Computed values

## K3Tb2DyO6 (space group C2/m)
r2SCAN meta-GGA results
splitting of the top two valence bands: 0.00 eV

## monoclinic NaSn2SbCl8 (space group P2/m, monoclinic)
r2SCAN+rVV10 results
splitting of the top two valence bands: 0.89 eV

## monoclinic TlDyP2Se6 (space group P21, monoclinic)
r2SCAN+rVV10 results
splitting of the top two valence bands: 0.09 eV

## rhombohedral BaPb2Ti2O7 (space group R32, rhombohedral)
r2SCAN meta-GGA results
splitting of the top two valence bands: 0.71 eV

## monoclinic C6H4CdNO5P (space group P21/c, monoclinic)
r2SCAN+rVV10 results
splitting of the top two valence bands: 0.10 eV

## rhombohedral Ba6N2Te3 (space group R-3c, rhombohedral)
r2SCAN+rVV10 results
splitting of the top two valence bands: 0.00 eV

## monoclinic Ba7Bi4O (space group C2/m, monoclinic)
r2SCAN+rVV10 results
splitting of the top two valence bands: 0.14 eV

## monoclinic NdP5 (space group P21/m, monoclinic)
r2SCAN meta-GGA results
splitting of the top two valence bands: 0.20 eV